First-principles data

## SiGeSb2Se6 (space group R3)
r²SCAN+D3(BJ) results
density: 5.118 g/cm³
mean distance to the nearest neighbour: 2.435 Å
lattice constant a: 6.729 Å
lattice constant c: 20.31 Å
mean distance from Si to its 4 nearest neighbours: 2.288 Å
mean distance from Ge to its 4 nearest neighbours: 2.370 Å

## AlCd2CuSe4 (space group I-4)
DFT-r2SCAN results
density: 5.243 g/cm³
mean distance to the nearest neighbour: 2.471 Å
lattice constant a: 5.885 Å
lattice constant c: 11.55 Å
mean distance from Cd to its 4 nearest neighbours: 2.662 Å

## ZrTi3Te8 (space group R-3m), sheet, 3 layers
r²SCAN+D3(BJ) results
work function: 4.99 eV

## Al6CuCo5 (space group Cmmm), (010) facet, 6.1 Å film
DFT-r2SCAN results
spin polarisation near the Fermi level: -11.96 %
largest spin moment on one atom: 0.752 μB

## rock-salt ZrN (space group Fm-3m), selenium-for-nitrogen substitution (Se_N), 1 in 27
DFT-r2SCAN results
substitution energy: 4.35 eV

## Rh2NbTa5 (space group P-4m2), neutral rhodium vacancy (V_Rh), 32-atom cell
DFT-HSE06 results
density of states within about 0.4 eV of the Fermi level: 0.568 states/eV per atom

## K2MgH4Cr2O10 (space group P-1), chlorine-for-oxygen substitution (Cl_O) (site 2 of 5), 1 in 20
TM results
net spin moment of the cell: 1 μB
largest spin moment on one atom: 0.817 μB

## RhCaSi (space group P4/nmm), (100) facet, 10.2 Å film
DFT-PBEsol results
surface energy: 1.32 J/m2

## In3RhMg3 (space group P63/mmc), gallium-for-indium substitution (Ga_In), 1 in 12
DFT-PBEsol results
density of states within about 0.4 eV of the Fermi level: 0.378 states/eV per atom

## NaBH4 (space group P42/nmc), (110) facet, 9.0 Å film
vdW-DF-C09 results
remark: doubtful: it includes the strain energy of another functional's geometry
surface energy: 0.28 J/m2

## Cs2Ga3 (space group I4/mmm)
PET-MAD-S 1.6 (machine-learned potential) results
formation energy: -0.22 eV/atom

## InLiF3, (001) surface slab, about 13 Å thick (on the ordered crystal's own axes), with Tl for the outermost In
DFT-HSE06 results
calculated band gap: 0.00 eV